Q: What does PET-MAD-S 1.6 (machine-learned potential) give for Cd₃ZnS₂Se₂ in Pm, no. 6?
A: The average volume per atom is 25.5 Å³/atom.

Q: What does PET-OMat-S (machine-learned potential) give for MoNiCuAl in Pmmm, no. 47?
A: The average volume per atom is 13.2 Å³/atom.

Task: estimate the PET-OMat-S (machine-learned potential) result for IrNi3 in R-3m.
Answer: average volume per atom 12.1 Å³/atom

Task: estimate the DFT-PBEsol result for Hg₂SiGeN₄ in P3m1, no. 156 (1:1 superlattice).
Answer: average volume per atom 13.0 Å³/atom

Task: estimate the PW91 result for MgCdZn₂O₄ in P4/mmm, no. 123 (2:2 superlattice).
Answer: average volume per atom 11.0 Å³/atom

Task: estimate the MACE-MPA-0 (machine-learned potential) result for Mg₂Co₂N in P4/mmm, no. 123 (remark: not the ground state).
Answer: average volume per atom 12.9 Å³/atom

Task: estimate the EAM (force field) result for FePtPdNi in Pmmm.
Answer: average volume per atom 12.9 Å³/atom

Task: estimate the SevenNet-0 (machine-learned potential) result for HfTiSi2O8 in Cmmm (2 + 2 superlattice).
Answer: average volume per atom 9.8 Å³/atom

Q: What does rev-vdW-DF2 give for HgZnSeTe in Pmm2, no. 25?
A: The average volume per atom is 29.8 Å³/atom.

Task: estimate the DFT-PBEsol result for In₃GaAl₂Sb₃As₃ in Pm, no. 6 (2:2 superlattice).
Answer: average volume per atom 28.5 Å³/atom

Q: What does Stillinger-Weber (force field) give for CdHgSSe in R3m, no. 160?
A: The average volume per atom is 26.4 Å³/atom.

Task: estimate the PET-OMat-S (machine-learned potential) result for Rb2SnCdI6 in P4/m.
Answer: average volume per atom 44.7 Å³/atom

Task: estimate the DFT-r2SCAN result for LiAlS₂ in P3m1, no. 156.
Answer: average volume per atom 19.8 Å³/atom

Task: estimate the GFN1-xTB (tight binding) result for SiGe in Pmma, no. 51 (4:4 superlattice).
Answer: average volume per atom 23.0 Å³/atom

Q: What does SevenNet-l3i5 (machine-learned potential) give for ZrWN₂ in P3̄m1, no. 164 (3:3 superlattice)?
A: The average volume per atom is 11.5 Å³/atom.

Task: estimate the DFT-PBE result for HfZrSO in P6̄m2, no. 187 (2:2 superlattice).
Answer: average volume per atom 14.8 Å³/atom